AgNa2LiO2 [C2/c]; MACE-MPA-0 (machine-learned potential); Debye characteristic temperature from elastic data 233.2 K
3C-SiC [F-43m]; rSCAN; Debye characteristic temperature from elastic data 1199 K [lab value: Debye temperature = 1200 K (3C, quoted as acoustic-phonon Debye temperature, approximate)]
PbSbAsO6 [P312]; MACE-MPA-0 (machine-learned potential); Debye characteristic temperature from elastic data 370.3 K
In5P3As2 [I-4m2]; DFT-PBEsol; Debye characteristic temperature from elastic data 269.0 K
ordered CdTe0.25Se0.75 [P-43m]; SevenNet-l3i5 (machine-learned potential); Debye characteristic temperature from elastic data 164.2 K
ordered Si0.5Ge0.5C [P-4m2]; CHGNet 0.3.0 (machine-learned potential); Debye characteristic temperature from elastic data 484.7 K
ordered AgAl0.25In0.75 [P-6m2]; PET-OMAD-S (machine-learned potential); Debye characteristic temperature from elastic data 188.3 K
Al2AsSb [Pmn21]; PET-OMAD-S+D3(BJ) (machine-learned potential); Debye characteristic temperature from elastic data 312.9 K
NaCoF4 [Cmmm]; DFT-PBEsol (remark: doubtful); Debye characteristic temperature from elastic data 358.6 K
Zr2TiSiO8 [C2/m]; MACE-MPA-0 (machine-learned potential); Debye characteristic temperature from elastic data 695.0 K
AlSc2GaO6 [R3]; SevenNet-0 (machine-learned potential); Debye characteristic temperature from elastic data 642.3 K
Cs4IBr3 [Pm-3m]; DFT-PBEsol; Debye characteristic temperature from elastic data 107.5 K